Calculated properties

Crystal & Symmetry & Case & Method & Remark & Site spin magnetisation (Voronoi-cell integration) [electrons] \\
\hline
diamond cubic Si & - & Au interstitial, charge 0, spin 1/2, about Td symmetry, nucleus: Si with 4 Si at 2.36 Å, 7.08 Å from the atom with the most spin, mean of 4 alike & r2SCAN on HSE06 geometries & this charge is never the stable one; probably depends on the cell's size & 0.001 \\
β-Si3N4 & P63/m & interstitial Pt, charge -1, spin 1/2, about C3h symmetry, nucleus: Si with 4 N at 1.76 to 1.78 Å, 2.58 Å from the atom with the most spin, mean of 3 alike & r2SCAN on HSE06 geometries & this charge is never the stable one & 0.033 \\
monoclinic HfO2 & - & missing Hf atom, charge +1, spin 1/2, about C1 symmetry, nucleus: Hf with 7 O at 2.01 to 2.36 Å, 2.1 Å from the atom with the most spin & r2SCAN on HSE06 geometries & a lower, rearranged state exists; the state is in doubt & -0.013 \\
alpha-quartz SiO2 & P3221 & interstitial Au, charge +2, spin 1/2, about C2 symmetry, nucleus: Si with 4 O at 1.57 to 1.70 Å, 2.88 Å from the atom with the most spin, mean of 2 alike & PBEsol on HSE06 geometries & - & -0.001 \\
3C-SiC & F-43m & missing C atom adjacent to a missing Si atom, 3C polytype, charge -1, spin 1/2, about Cs symmetry, nucleus: Si with 4 C at 1.88 to 1.89 Å, 4.63 Å from the atom with the most spin, mean of 2 alike & DD-PBE0 on HSE06 geometries & - & 0.006 \\